{"compound": "α-cristobalite SiO2(101) slab bearing 4.9 single silanols (≡Si-OH) per square nanometer of surface", "system": "band of the O-H stretch of weakly hydrogen-bonded OH bonded to Si (the lower in wavenumber of 2 such; one mode per cell) at the reacting site before the step Zr-O-H* + HfCl4 → Zr-O-HfCl3* + HCl (earlier: ZrCl4 binds at O-H and loses Cl as HCl, then H2O replaces the grafted group's Cl with OH, releasing HCl (three times)), lateral cell size 1.6 nm²", "method": "r2SCAN+rVV10", "remark": "such values missed their lab check in r2SCAN+rVV10", "harmonic frequency [cm-1]": 3688, "harmonic wavenumber after deuteration (H → D) [cm-1]": 2687}